First-principles data

With DFT (r2SCAN), we obtain for a neutral Ag interstitial in NiAuAgIn2 [P3m1] (30-atom cell, from the pure elements) (remark: doubtful: the cell, or its vacuum, may be too small for this result) a formation enthalpy of 0.71 eV.
Calculations on a neutral O vacancy (VO) (next to 4 Ca and 1 Pt) in Ca₂PtO₄ [#55] (28-atom host supercell, chemical potentials taken from the elemental phases) with hybrid DFT (HSE06) yield a formation enthalpy of 3.59 eV.
Calculations on neutral interstitial Al (Alᵢ) in ordered Ga₀.₄Al₀.₆ [#166] (65-atom supercell, Al-rich conditions) with hybrid DFT (HSE06) (remark: doubtful: it includes the strain energy of another functional's geometry) yield a formation enthalpy of 1.73 eV.
With PET-MAD-S 1.6+D3(BJ) (machine-learned potential), we obtain for a neutral As vacancy in K2AuAsS4 [P21/m] (32-atom cell, from the pure elements) a formation enthalpy of 1.74 eV.
With SOGGA, we obtain for neutral interstitial Mo (Moᵢ) in Fr₂MoOCl₅ [#107] (36-atom host supercell, chemical potentials taken from the elemental phases) (remark: doubtful: it includes the strain energy of another functional's geometry) a formation enthalpy of 3.67 eV.
Calculations on a neutral In vacancy (VIn) in YInGeS₄ [#4] (28-atom host supercell, chemical potentials taken from the elemental phases) with SCAN+rVV10 (remark: doubtful: it includes the strain energy of another functional's geometry) yield a formation enthalpy of 1.28 eV.
With hybrid DFT (HSE06), we obtain for a neutral P vacancy (VP) in Al₅NP₄ [#82] (30-atom host supercell, chemical potentials taken from the elemental phases) (remark: doubtful: it includes the strain energy of another functional's geometry) a formation enthalpy of 4.10 eV.
Calculations on a neutral Pt vacancy (VPt) (next to 1 Al, 2 Ge, 4 Pt and 4 Sc) in Sc₂Pt₄AlGe [#38] (24-atom host supercell, chemical potentials taken from the elemental phases) with SevenNet-0 (machine-learned potential) yield a formation enthalpy of 1.50 eV.
Calculations on neutral interstitial Cl (Clᵢ) in RbCrCl₃ [#2] (30-atom host supercell, chemical potentials taken from the elemental phases) with WC (remark: not the ground state; doubtful: it includes the strain energy of another functional's geometry) yield a formation enthalpy of -1.35 eV.
Calculations on a neutral Te vacancy (VTe) (site 2 of 2) in Y₄AsTe₃ [#65] (32-atom host supercell, chemical potentials taken from the elemental phases) with DFT (r2SCAN) yield a formation enthalpy of 3.85 eV.
Calculations on a neutral H interstitial defect (Hᵢ) in Pd₃Al [#127] (32-atom supercell, Al-rich conditions) with DFT (LDA) yield a formation enthalpy of -0.64 eV.
Calculations on a neutral Cu interstitial defect (Cuᵢ) in CdHg₂S₂Se [#5] (24-atom host supercell, chemical potentials taken from the elemental phases) with SCAN (remark: doubtful: it includes the strain energy of another functional's geometry) yield a formation enthalpy of 1.20 eV.